According to DFT (r2SCAN), Pt₃Si₄ (C2/m) has a magnetic moment of 0.00 Bohr magnetons per atom.
According to DFT (r2SCAN), zinc blende cadmium telluride has a formation energy per atom of -0.57 eV/atom. Experimentally, it has a formation enthalpy of -92.5 kJ/mol (single crystal, 298 K).
At the DFT (r2SCAN) level, Al₆FeGe₂ (P6̄2m) (remark: the magnetic order is undecided) shows a magnetic moment of 0.00 Bohr magnetons per atom.
According to DFT (r2SCAN), ordered Hg₀.₂Cd₀.₈Te (R3m) has a r2SCAN electronic dielectric constant of 8.69.
At the PBEsol+U+V (U and V by linear response) level, O₄TiV₂ (Fd3̄m) (element: V) shows a largest magnetic moment on any atom calculated with PBEsol+U+V of 2.23 μB.
According to DFT (r2SCAN), the (110) surface plane of Heusler Ni₂ScSn (Fm3̄m) (treated as non-magnetic) has a surface energy γ of 1.37 J/m^2.
According to the study of doping limits (r2SCAN+rVV10, against HSE06's band edges), CaIn₂Se₄ (R3̄m) has a p-type Fermi level limit above Ev of 0.96 eV, an n-type Fermi-level limit below EC of -1.11 eV and a max(n-type doping limit below CBM, p-type doping limit above VBM) of 0.96 eV.
At the DFT (r2SCAN) level, Al₂NTa₃ (P4₁32) shows an elastic shear modulus of 133 GPa and a Young's modulus of elasticity of 333 GPa.